Calculated properties

We ran HSE06 on cadmium-site lead (Pb_Cd) in chalcopyrite cadmium tin diphosphide (I-42d, No. 122) (substituted fraction x = 1/8) and found that its calculated electronic gap between occupied and empty levels is 0.000 eV.
We ran PBEsol on a neutral calcium vacancy (V_Ca) (6-fold site) in Ca2Rh3AgO8 (R3m, No. 160) (supercell of 56 atoms) (remark: doubtful: the moment doesn't fit the electron count, so bands are partly filled on this k-mesh) and found that its calculated electronic gap between occupied and empty levels is 0.000 eV.
We ran rVV10 on a neutral selenium vacancy (V_Se) (site 2 of 4) in NbW2ReSe8 (Imm2, No. 44) (supercell of 24 atoms) and found that its calculated electronic gap between occupied and empty levels is 0.062 eV.
We ran MS0 on copper-site molybdenum (Mo_Cu) in rhombohedral beta-CuCNS (substituted fraction x = 1/8) and found that its calculated electronic gap between occupied and empty levels is 0.000 eV.
When silicon-site bismuth (Bi_Si) in Hg4SiSe6 (Cc, No. 9) (substituted fraction x = 1/4) is calculated with LDA, the calculated electronic gap between occupied and empty levels is 0.000 eV.
We ran PBEsol0 on oxygen-site nitrogen (N_O) (site 2 of 2) in rhenium dioxytrifluoride (P21/c, No. 14) (substituted fraction x = 1/16) and found that its calculated electronic gap between occupied and empty levels is 3.664 eV, its cell spin magnetic moment is 1 μ_B and its largest local spin magnetic moment μ_spin is 0.543 μ_B.
We ran LDA on a neutral native selenium interstitial (Se_i) in MnCr2Se4 (P-1, No. 2) (supercell of 28 atoms) and found that its calculated electronic gap between occupied and empty levels is 0.000 eV.
When a neutral arsenic vacancy (V_As) (site 3 of 8) in ordered Ga0.25Al0.75As (Cm, No. 8) (supercell of 32 atoms) is calculated with HSE06, the calculated electronic gap between occupied and empty levels is 0.000 eV.